Simulation summary

Q: What does DFT-r2SCAN give for SnO2:S (P42/mnm, 2.08% of the O sublattice, [S] = 1.1×10²¹ cm⁻³) (periodic array of neutral dopants, at the undoped r2SCAN lattice, site symmetry m, no spin-orbit coupling) (remark: not checked against measurements; another form is close in energy, and other methods may prefer it; the valence band edge is ill-defined)?
A: The calculated mean energy of the impurity band in the gap (above the valence band edge) is 0.31 eV, the calculated bottom of the impurity band in the gap (above the valence band edge) is 0.27 eV, the calculated top of the impurity band in the gap (above the valence band edge) is 0.34 eV, the filling of the impurity band in the gap is 100 %, the share on S of the impurity band in the gap is 45 % and the share on S's neighbors of the impurity band in the gap is 3 %.